Simulation summary

| formula | symmetry | system | theory | remark | bulk modulus B [GPa] |
|---|---|---|---|---|---|
| Cr2Fe | Cmcm, No. 63 | - | PET-OMat-S (machine-learned potential) | - | 162 |
| Sc2MnCdC | P4/mmm | - | r²SCAN | not the ground state; doubtful | 129 |
| Fe2In3 | P-3m1, No. 164 | - | PBEsol | - | 93 |
| CaGeSe2 | Fd-3m, No. 227 | - | PET-OMat-S (machine-learned potential) | - | 53 |
| Al2NbW5 | Cmmm, No. 65 | - | PBEsol | - | 240 |
| Ta6MoW4Fe | Imm2, No. 44 | - | SevenNet-l3i5 (machine-learned potential) | - | 244 |
| α′-Ag3In | Pm-3m, No. 221 | - | PBEsol | - | 104 |
| Sc6Ru3Pt2 | Immm, No. 71 | - | PET-OMat-S (machine-learned potential) | - | 116 |
| V3RuNi3Si5 | R3m, No. 160 | - | MACE-MPA-0 (machine-learned potential) | - | 126 |
| Ni6Cu2Zn | Fmmm | - | PBEsol | - | 201 |
| Ag2ZnSnSe3Te | Cm, No. 8 | - | MACE-MPA-0+D3(BJ) (machine-learned potential) | - | 48 |
| CoNi2In3 | P4/mmm, No. 123 | - | PBEsol | - | 142 |
| CdGa2S2Se2 | P1 | - | PBEsol | - | 39 |
| Na2PdI6 | R-3, No. 148 | - | rev-vdW-DF2 | - | 16 |
| C10H7I2NO3S | P-1, No. 2 | - | SevenNet-0+D3(BJ) (machine-learned potential) | doubtful: it relaxed to a cell whose proportions differ from the given one's by over 8% | 13 |
| FeRhAl2 | P4/mmm, No. 123 | at the lattice parameters of FeCoAl2 | PBEsol | - | 279 |